Calculated properties

HSE predicts that cubic Na3SbSe4 (space group I-43m) has a calculated bandgap energy of 1.86 eV.
WC predicts that tetragonal Fe6CoPdNi2 (space group P4mm, no. 99) has a net spin moment of 1.87 Bohr magnetons per atom.
GGA-PBE predicts that rhombohedral Zn2SnGeO6 (space group R3, no. 146) has an a-axis lattice constant of 5.215 Å, a lattice constant c of 14.09 Å, a ρ of 6.276 g cm⁻³, a mean distance to the closest neighbouring atom of 1.972 Å, a minimum first-shell distance around Zn of 2.011 Å and a longest Zn–neighbour distance in the first coordination sphere of 2.281 Å.
GGA-PBEsol gives trigonal TiOsSb (space group P31m, no. 157) a DOS within ~0.2 eV of EF of 0.578 states/eV per atom.
GGA-PBE predicts that tetragonal ordered Zr0.75Ti0.25O2 (space group I-42m, no. 121) ((001) biaxial strain, ε = -1%) has a calculated bandgap energy of 3.45 eV.
DFT-LDA predicts that PbFe2SnO6 (space group Fm-3m) has a DOS within ~0.2 eV of EF of 0.409 states/eV per atom, a spin polarization P close to the Fermi level of -10.56 % and a maximum site-projected spin moment of 2.437 μB.
PBE+D3(BJ) predicts that hexagonal ordered W0.5Mo0.5S2 (space group P-6m2, no. 187) (external pressure of 1.5 GPa) has an a-axis lattice constant of 3.138 Å, a lattice constant c of 11.89 Å, a ρ of 6.683 g cm⁻³, a mean distance to the closest neighbouring atom of 2.398 Å, a minimum first-shell distance around S of 2.394 Å and a longest S–neighbour distance in the first coordination sphere of 2.402 Å.
GGA-PBE gives GeSi2O6 (space group C222) (+0.8% uniaxial strain along [001]) a volume per atom of 14.9 A^3/atom.
HSE predicts that orthorhombic CuCdSn2O4 (space group Amm2, no. 38) has a net spin moment of 0.12 Bohr magnetons per atom.
r²SCAN gives orthorhombic ordered TiGe0.5Si1.5 (space group C222, no. 21) (uniaxially strained by +0.75% along [001]) a longest Ti–neighbour distance in the first coordination sphere of 2.812 Å and an average transverse strain of -0.125 %.
GGA-PBEsol gives tetragonal Ag2InSn (space group P4/mmm, no. 123) a DOS within ~0.2 eV of EF of 0.325 states/eV per atom and an avg. Fermi velocity vF of 11.57 10⁵ m/s.
PET-OMat-S (machine-learned potential) gives CuGaSSe (space group Cc) (+1.5% biaxial strain in the (001) plane) a lowest optical phonon frequency at Γ (imaginary shown as negative) of 66.31 cm-1.